Simulation summary

* Ir in Fm-3m, no. 225, freestanding 3.11 nm thick membrane with (111) surface orientation, made, 14-layer slab: PBEsol on rescaled r2SCAN geometries DOS at E<sub>F</sub> 0.985 states/(eV atom)
* TaSi<sub>2</sub> in P6<sub>2</sub>22, no. 180, freestanding 0.44 nm thick membrane with (0001) surface orientation, made, 2-layer slab: r2SCAN meta-GGA DOS at E<sub>F</sub> 0.531 states/(eV atom)
* WC in P-6m2, no. 187, unsupported nanowire of diameter 0.46 nm with its axis along [10-10], made, 8-atom W<sub>4</sub>C<sub>4</sub> repeat unit: PBEsol + non-self-consistent spin-orbit coupling on rescaled r2SCAN geometries (remark: partly reconstructed from the ideal cut) Fermi-level density of states D(E<sub>F</sub>) after broadening (E<sub>F</sub> lying in the energy gap) 0.0011 states/(eV atom)
* Rh in Fm-3m, no. 225, random distribution of interstitial hydrogen, 5.8 defects per 100 lattice sites: r2SCAN on PBEsol geometries DOS at E<sub>F</sub> 1.1 states/(eV atom)
* Ag in Fm-3m, no. 225, freestanding 1.42 nm thick membrane with (111) surface orientation, made, 6-layer slab: PBEsol on rescaled r2SCAN geometries DOS at E<sub>F</sub> 0.278 states/(eV atom)
* MoP in P-6m2, no. 187, freestanding 1.12 nm thick membrane with (10-10) surface orientation, made, 8 atomic layers thick, inequivalent surfaces, P-terminated top covered by an ordered nitrogen overlayer at 9.7 atoms nm⁻²: PBEsol on rescaled r2SCAN geometries Fermi-level DOS normalized per conductor atom 0.450 states/(eV atom)
* Mo in Im-3m, no. 229, freestanding 0.73 nm thick membrane with (111) surface orientation, made, 8 atomic planes, ordered array of 5.8 F adatoms per nm² on the upper surface: RPBE on rescaled r2SCAN geometries Fermi-level DOS normalized per conductor atom 0.950 states/(eV atom)
* CoSi<sub>2</sub> in Fm-3m, no. 225, freestanding 0.75 nm thick membrane with (110) surface orientation, made, 4-layer slab: PBEsol on rescaled r2SCAN geometries DOS at E<sub>F</sub> 0.571 states/(eV atom)
* Al in Fm-3m, free-standing 0.87 nm diameter [100] nanowire, 15 atoms per repeat: PBEsol on rescaled r2SCAN geometries DOS at E<sub>F</sub> 0.501 states/(eV atom)
* CoSi in P213, free-standing 1.21 nm diameter [100] nanowire, 48 atoms per repeat, as Co24Si24: PBEsol on rescaled r2SCAN geometries (remark: functionals differ widely on its moments) DOS at E<sub>F</sub> 0.731 states/(eV atom)
* CoAl in Pm-3m, no. 221, freestanding 0.8 nm thick membrane with (110) surface orientation, made, 4-layer slab: DFT (PBEsol) DOS at E<sub>F</sub> 0.711 states/(eV atom)
* Os in P6<sub>3</sub>/mmc, no. 194, unsupported nanowire of diameter 0.81 nm with its axis along [2-1-10], made, periodic cell containing 10 atoms: PBEsol + non-self-consistent spin-orbit coupling on rescaled r2SCAN geometries (remark: functionals differ widely on its moments; its moments gain little, and may vanish with more k-points) DOS at E<sub>F</sub> 1.32 states/(eV atom)
* Al<sub>3</sub>Ta in I4/mmm, no. 139, Al lattice sites left vacant at random, D0₂₂ structure, 6.2 defects per 100 lattice sites, i.e. 8% of the Al sublattice: LDA on PBEsol geometries DOS at E<sub>F</sub> 0.44 states/(eV atom)
* NiSi in Pnma, free-standing 0.64 nm diameter [100] nanowire, 14 atoms per repeat, as Ni7Si7: r2SCAN meta-GGA (remark: partly reconstructed from the ideal cut; magnetic here, unlike the bulk, perhaps spuriously; functionals differ widely on its moments; another spin state competes) DOS at E<sub>F</sub> 0.554 states/(eV atom)
* Pt<sub>2</sub>Si in I4/mmm, no. 139, Si lattice sites left vacant at random, defect-to-lattice-site ratio 6.1:100, corresponding to 18% of the silicon positions: DFT (PBEsol) (remark: even the perfect host changes shape in PBEsol, so it may not keep this structure) DOS at E<sub>F</sub> 0.28 states/(eV atom)
* Cu in Fm-3m, no. 225, random distribution of interstitial oxygen, 2.9 defects per 100 lattice sites: LDA on PBEsol geometries DOS at E<sub>F</sub> 0.30 states/(eV atom)
* MoSi<sub>2</sub> in I4/mmm, no. 139, unsupported nanowire of diameter 1.65 nm with its axis along [100], made, 51-atom Mo<sub>17</sub>Si<sub>34</sub> repeat unit: RPBE on rescaled r2SCAN geometries (remark: functionals differ widely on its moments; its moments gain little, and may vanish with more k-points) DOS at E<sub>F</sub> 0.423 states/(eV atom)
* Ti<sub>72</sub>Si<sub>18</sub>N<sub>10</sub> in the amorphous state, rapidly cooled from the liquid state: r2SCAN on PBEsol geometries (remark: a learned potential made the glass) DOS at E<sub>F</sub> 0.86 states/(eV atom)
* WSi<sub>2</sub> in I4/mmm, no. 139, freestanding 0.59 nm thick membrane with (101) surface orientation, made, 6 atomic planes, both surfaces ending in Si 0.99 Å above the adjacent W plane as cut: RPBE on rescaled r2SCAN geometries DOS at E<sub>F</sub> 0.778 states/(eV atom)
* Al<sub>3</sub>Sc in Pm-3m, no. 221, freestanding 1.02 nm thick membrane with (100) surface orientation, made, 5 atomic layers thick, Al-terminated top and bottom, top side covered with 6 ordered O adatoms per nm²: RPBE on rescaled r2SCAN geometries Fermi-level DOS normalized per conductor atom 0.302 states/(eV atom)
* NiAl in Pm-3m, no. 221, freestanding 0.61 nm thick membrane with (110) surface orientation, made, 3 atomic planes, ordered array of 8.6 F adatoms per nm² on the upper surface: r2SCAN meta-GGA Fermi-level DOS normalized per conductor atom 0.490 states/(eV atom)
* IrSi in Pnma, no. 62, Ir randomly substituted for Si, defect-to-lattice-site ratio 3.0:100, corresponding to 6% of the silicon positions: DFT (PBEsol) (remark: a cell changed shape, which a film might not allow) DOS at E<sub>F</sub> 0.39 states/(eV atom)
* TaN in Fm-3m, no. 225, Al randomly substituted for Ta, defect-to-lattice-site ratio 12.0:100, corresponding to 24% of the tantalum positions: LDA on PBEsol geometries (remark: the perfect host distorts too) DOS at E<sub>F</sub> 0.26 states/(eV atom)
* RuSi in Pm-3m, no. 221, random distribution of interstitial oxygen, 2.8 defects per 100 lattice sites: r2SCAN on PBEsol geometries DOS at E<sub>F</sub> 0.16 states/(eV atom)